DFT results

With HSE, we obtain for InGaPAs in R3m (+1.2% biaxial strain in the (0001) plane) a calculated minimum direct band gap of 0.811 eV. Calculations on orthorhombic NbO4Ta in No. 65 (at 10 GPa) with r²SCAN yield a maximum distance from Nb to its first-shell neighbors of 2.064 Å and a change in cell volume of -3.460 %. With GGA-PBEsol, we obtain for GeSi3C4 in P3m1 (+0.75% uniaxial strain along [0001]) an a-axis length of 3.112 Å, a unit-cell edge length c of 10.27 Å, a D_calc of 3.949 g/cc, a mean nearest-neighbor separation of 1.901 Å, a shortest C–neighbor distance in the first coordination shell of 1.884 Å and a maximum distance from C to its first-shell neighbors of 2.002 Å. Calculations on Na2PbO2 in P212121 with r²SCAN yield a mean atomic volume of 16.7 Å³/atom. With revPBE, we obtain for a two-dimensional (2D) nanosheet of MoNb2ReS7Se (-1.5% biaxial strain in its plane) (remark: doubtful) an E_vac − E_F of 5.28 eV. Calculations on rhombohedral C2MoSi in No. 160 with revTPSS yield a N(E) within ~0.2 eV of E_F of 0.383 states/eV per atom and an average electron speed at the Fermi level of 3.078 10⁵ m/s. With SevenNet-l3i5 (machine-learned potential), we obtain for tetragonal AlSb2Ti in No. 115 a formation enthalpy of -0.03 eV per atom. With GGA-PBEsol, we obtain for hexagonal Co6NbTa in No. 187 (+2.4% uniaxial strain along [0001]) an average Poisson strain of -0.562 %.